Simulation summary

Calculations on V_Hf–W_Hf in monoclinic HfO2 (charge -3, spin 1/2, about C1 symmetry, nucleus: O with 1 W at 1.85 Å and 1 Hf at 2.01 Å, 1.85 Å from the atom with the most spin) with PBEsol on HSE06 geometries yield a ¹⁷O isotropic hyperfine coupling constant of 3.73 MHz, an anisotropic ¹⁷O hyperfine coupling constant b (A∥ = a + 2b) of -11.3 MHz and a ∫(ρ↑ − ρ↓) dV over the atom's Voronoi cell of 0.087 electrons.